{"formula": "monoclinic hafnium(IV) oxide", "sg": "No. 14", "case": "point defect B_Hf, charge -1", "xc": "r2SCAN", "remark": "such values missed their lab check, which had only other elements; the frozen core may make Hf's shifts 10 to 20% too large", "initial-state Hf 4f binding-energy shift from the perfect crystal (one atom 3.0 Å from the defect's centre) [eV]": 0.07, "initial-state Hf 4f binding-energy shift from the perfect crystal (one atom 3.3 Å from the defect's centre, the lower in value of 2 sorts there) [eV]": -0.11, "initial-state Hf 4f binding-energy shift from the perfect crystal (one atom 3.3 Å from the defect's centre, the higher in value of 2 sorts there) [eV]": -0.02, "initial-state Hf 4f binding-energy shift from the perfect crystal (one atom 3.4 Å from the defect's centre) [eV]": -0.03, "initial-state Hf 4f binding-energy shift from the perfect crystal (one atom 3.6 Å from the defect's centre) [eV]": -0.37, "initial-state Hf 4f binding-energy shift from the perfect crystal (one atom 3.8 Å from the defect's centre) [eV]": -0.43}
{"formula": "hafnon (hafnium(IV) silicate)", "case": "V_O-V_O, charge 0", "xc": "r2SCAN", "remark": "such values missed their lab check, which had only other elements; the frozen core may make Hf's shifts 10 to 20% too large", "initial-state Hf 4f binding-energy shift from the perfect crystal (one atom 1.9 Å from the defect's centre) [eV]": -0.49, "initial-state Hf 4f binding-energy shift from the perfect crystal (mean over 2 atoms 3.3 Å from the defect's centre) [eV]": 0.03}
{"formula": "monoclinic hafnium zirconate (HfZrO4)", "sg": "No. 7", "case": "Ga_Hf-V_O, polar orthorhombic phase, Hf and Zr in alternate (001) planes, charge +1, on the O site with 2 Hf at 2.04 to 2.14 Å and 1 Zr at 2.17 Å", "xc": "r2SCAN", "remark": "such values missed their lab check, which had only other elements; the frozen core may make Hf's shifts 10 to 20% too large", "initial-state Hf 4f binding-energy shift from the perfect crystal (one atom 3.1 Å from the defect's centre) [eV]": 0.37}